Simulation summary

| Crystal | Symmetry | Case | Theory | Remark | Result |
|---|---|---|---|---|---|
| RuPt3Ni2 | P3m1 | - | hybrid DFT (HSE06) | - | N(E) within ~0.2 eV of EF 0.421 states/eV per atom; degree of spin polarisation around EF -14.20 %; max. atomic spin moment ms 1.911 Bohr magnetons |
| SrTaIr2Al | I-4m2 | with the lattice vectors of SrHfIr2Al | DFT (LDA) | - | N(E) within ~0.2 eV of EF 0.757 states/eV per atom |
| TiNb5C3 | R3 | - | DFT-PBEsol | - | N(E) within ~0.2 eV of EF 0.622 states/eV per atom |
| CuAl | P42/mmc | - | WC | doubtful | N(E) within ~0.2 eV of EF 0.260 states/eV per atom |
| ZrPtRuZn | F-43m | - | DFT-PBEsol | - | N(E) within ~0.2 eV of EF 0.150 states/eV per atom; avg. Fermi velocity vF 4.972 10⁵ m/s; shear modulus (VRH average) 69.13 GPa; aggregate Young's modulus Y (VRH) 186.1 GPa; C11 259.9 GPa; C12 173.0 GPa |
| WRh4 | I4/m | with the lattice vectors of CrRh4 | DFT (r2SCAN) | - | N(E) within ~0.2 eV of EF 1.102 states/eV per atom |
| YZrP2 | P4/mmm | - | DFT (r2SCAN) | - | N(E) within ~0.2 eV of EF 0.329 states/eV per atom; avg. Fermi velocity vF 7.443 10⁵ m/s; polarization-averaged intraband plasma energy 5.156 eV; unscreened plasma energy in the basal plane 5.036 eV; Drude ħω_p (c-axis component) 5.388 eV; bulk resistivity × MFP, directional mean 14.97 10⁻¹⁶ Ω m² |
| FeAsS4 | C2/m | - | r²SCAN+rVV10+SOC | not the ground state | N(E) within ~0.2 eV of EF 0.044 states/eV per atom; max. atomic spin moment ms 1.190 Bohr magnetons; largest absolute orbital contribution to an atom's magnetic moment 0.032 Bohr magnetons |
| Pt6Ag2B | Fm-3m | - | LDA (VWN) | doubtful | N(E) within ~0.2 eV of EF 0.869 states/eV per atom |
| LaCoSi | P4/nmm | - | DFT (r2SCAN) | - | N(E) within ~0.2 eV of EF 0.530 states/eV per atom; degree of spin polarisation around EF 11.75 %; max. atomic spin moment ms 0.627 Bohr magnetons |
| MnNiPtAl | F-43m | - | MS0 | - | N(E) within ~0.2 eV of EF 0.675 states/eV per atom; avg. Fermi velocity vF 4.328 10⁵ m/s; degree of spin polarisation around EF -53.41 %; max. atomic spin moment ms 3.893 Bohr magnetons |
| Zr2BTe | P63/mmc | - | hybrid DFT (HSE06) | - | N(E) within ~0.2 eV of EF 0.403 states/eV per atom |
| RhNiCuIn | F-43m | - | DFT-PBEsol | - | N(E) within ~0.2 eV of EF 0.323 states/eV per atom; avg. Fermi velocity vF 5.555 10⁵ m/s; shear modulus (VRH average) 50.91 GPa; aggregate Young's modulus Y (VRH) 139.5 GPa; C11 205.1 GPa; C12 164.9 GPa |
| Sr2TiNbO6 | I4/m | +3% uniaxial strain along [110] | vdW-DF2 | - | N(E) within ~0.2 eV of EF 0.233 states/eV per atom |
| NbPt2S2Se4 | P3m1 | - | HSE06+D3(BJ) | - | N(E) within ~0.2 eV of EF 0.156 states/eV per atom |
| RhIn6 | P4/mmm | - | HISS+SOC | - | N(E) within ~0.2 eV of EF 0.396 states/eV per atom |